Compound  Space group  Case  Functional  Remark  E_form [eV]
Zr2Ir3PtSi4  P-4m2, No. 115  neutral iridium on the zirconium site (Ir(Zr)), 40-atom simulation cell, with respect to the elemental phases  HSE06  doubtful: it includes the strain energy of another functional's geometry  3.97